Computed values

When the perovskite phase of YAlO3 (Pnma symmetry, no applied stress) is calculated with r2SCAN+rVV10 (remark: not checked against measurements), the average Y bond length is 2.368 Å, the CN_eff(Y) is 7.5, the average Al bond length is 1.902 Å and the CN_eff(Al) is 6.